First-principles data

| formula | space group | theory | remark | result |
|---|---|---|---|---|
| Li2PtIn | F-43m, #216 | RPBE | not checked against measurements | ρλ at constant λ 9.91 ×10⁻¹⁶ Ω m² |
| Ti2AlN MAX phase | - | HSE06 | not checked against measurements | (ρ₀λ)_a, constant mean free path 14.0 ×10⁻¹⁶ Ω m²; ρ₀λ product along c (constant mean free path approximation) 14.5 ×10⁻¹⁶ Ω m²; directionally averaged resistivity–mean free path product, constant-λ approximation 14.2 ×10⁻¹⁶ Ω m² |